1. LaZn3In (C2/m), Mg substituting for Zn (4-fold site), 1 in 18: DFT (PBEsol) substitution energy E_sub 0.16 eV
2. sodalite-type tetracalcium trialuminate, Fe at the Al position (FeAl), 1 of 12 replaced: rMS-RPBEl (remark: doubtful: it includes the strain energy of another functional's geometry) substitution energy E_sub 4.63 eV
3. Hf2Pt9Zn (P4/mmm), Zr substituting for Hf, 1 in 8: PET-MAD-S 1.6 (machine-learned potential) substitution energy E_sub 0.18 eV
4. vanadium monosulfide (VS) (No. 187), In at the vanadium position (In_V), 1 of 18 replaced: optB86b-vdW (remark: doubtful: it includes the strain energy of another functional's geometry) substitution energy E_sub 4.32 eV